Computed values

Within optB86b-vdW, Ca3Hg2Ga [P4/mmm] is found to have an atomic volume of 25.4 Å^3/atom.
inverse Heusler Mn$_2$RuSn [F-43m] (under biaxial strain of -1% in the (111) plane) was studied in PBEsol (remark: doubtful), where its minimum optical phonon frequency ω$_{min}$ at the Γ point (imaginary modes negative) equals 204.0 cm⁻¹.
intermetallic Pt$_2$Al [Cmc2$_1$] was studied in PBEsol, where its electronic density of states near the Fermi level (within about 0.2 eV) equals 0.492 states/eV per atom, its G$_{VRH}$ equals 46.54 GPa, its Hill-averaged Young's modulus equals 130.1 GPa, its Poisson's ratio ν$_H$ in the Hill approximation equals 0.397, its longitudinal sound speed in the polycrystalline material equals 4.210 km/s and its transverse elastic wave velocity in the polycrystal equals 1.738 km/s.
Within r2SCAN, intermetallic RuPt [P-6m2] is found to have a ΔE$_f$ of 0.13 eV atom⁻¹.